Task: estimate the PET-OMAD-S (machine-learned potential) result for SrSn₂Se₃ [P3̄m1].
Answer: shear modulus (Hill average) 25.75 GPa, Young's modulus (Hill average) 65.58 GPa, elastic constant C11 80.79 GPa, elastic constant C12 25.53 GPa, elastic constant C13 38.77 GPa and elastic constant C33 66.46 GPa

Q: What does MACE-MPA-0 (machine-learned potential) give for ordered BeZn₀.₅Cd₀.₅Se₂ [Pc]?
A: The shear modulus (Hill average) is 29.87 GPa, the Young's modulus (Hill average) is 77.13 GPa, the highest zone-centre vibration of the computed cell is 491.9 cm⁻¹, the energy of mixing from BeZnSe2 and BeCdSe2 in the Pna21 structure is 4.943 meV/atom, the Poisson's ratio (Hill average) is 0.291 and the longitudinal speed of sound in a polycrystal is 4.553 km/s.

Task: estimate the PET-OMat-S (machine-learned potential) result for Fe₂Pt₃Ni [C2/m].
Answer: shear modulus (Hill average) 116.0 GPa, Young's modulus (Hill average) 297.6 GPa, Poisson's ratio (Hill average) 0.282, longitudinal speed of sound in a polycrystal 4.900 km/s, transverse speed of sound in a polycrystal 2.698 km/s and elastic Debye temperature 379.6 K

Q: What does PET-OMat-S (machine-learned potential) give for CuNi₂AuN [P4/mmm]?
A: The shear modulus (Hill average) is 62.92 GPa, the Young's modulus (Hill average) is 169.5 GPa, the elastic constant C11 is 302.8 GPa, the elastic constant C12 is 156.7 GPa, the elastic constant C13 is 125.6 GPa and the elastic constant C33 is 253.8 GPa.